Computed values

GGA-PBEsol run on Y4Ga2O (I4/mmm), (100) surface, 11.2 Å film finished: work function = 3.0 eV
r²SCAN run on Nb4TeS5 (Cm) finished: calculated band gap = 0.0 eV
AM05 run on Na2Cu2ZrS4 (C2/m), (010) surface, 7.4 Å film finished: calculated band gap = 1.5 eV
PET-OMat-S (machine-learned potential) run on La2Ni2In (P4/mbm) finished: volume = 23 Å³/atom
HSEsol run on VRuCoGa (P4mm) finished: calculated band gap = 0.0 eV
MACE-MPA-0 (machine-learned potential) run on Ag6GaAl (P4/mmm), Mg dopant on an Ag site (next to 8 Ag and 4 Ga), 1 in every 24 substituted finished: substitution energy = -0.5 eV
GGA-PBEsol run on Y6Al2C, (111)-oriented slab, around 11 Å in thickness, indices relative to the ordered structure's axes finished: lattice constant a = 6.781 Å, mean distance to the nearest neighbour = 2.575 Å, height between the outermost atoms = 8.404 Å
DFT-LDA run on (10-10)-oriented IrPd2Te6 surface (P-31m), film 18.5 angstroms in thickness finished: density of states within about 0.2 eV of the Fermi level = 0.514 states/eV per atom
GGA-PBEsol run on cesium silver indium chloride (I4/mmm), Se dopant on a Cl site, 1 in every 18 substituted finished: substitution energy = 2.7 eV
GGA-PBEsol run on Co2NiAg (I4/mmm), Ir dopant on a Co site, 1 in every 18 substituted finished: substitution energy = 0.1 eV
HSE06@PBE run on (11-20)-oriented 2H-aluminum phosphide surface, film 15.4 angstroms in thickness finished: calculated smallest direct gap = 2.666 eV [expt.: bulk AlP (zincblende, F-43m): smallest direct gap = 3.62 eV (300 K, excitonic gap, photoluminescence)]
EV93 run on Ba2LaFe3O9 (P-3m1), neutral Ba vacancy, 45-atom cell finished: density of states within about 0.4 eV of the Fermi level = 0.271 states/eV per atom, spin polarisation near the Fermi level = -19.43 %, net spin moment of the cell = 33.67 μB, largest spin moment on one atom = 3.228 μB
r2SCAN+D3(BJ) run on VPt2SSe5 (Cm), sheet, 2 layers (remark: doubtful) finished: electron affinity = 5.2 eV
TPSS run on Ti8C5 (R-3m) finished: density of states within about 0.4 eV of the Fermi level = 0.504 states/eV per atom
r²SCAN run on Mo2S2SeTe, As dopant on a S site (site 2 of 2) in a sheet, doped with 25% arsenic finished: calculated widest gap near the Fermi level = 1.077 eV, calculated gap between filled and empty levels = 0.000 eV
vdW-DF2 run on CdSiAsP (I212121) finished: hole mass (harmonic mean over directions) = 0.089 m_e, energy of mixing from CdSiP2 and CdSiAs2 in the I-42d structure = 10.47 meV/atom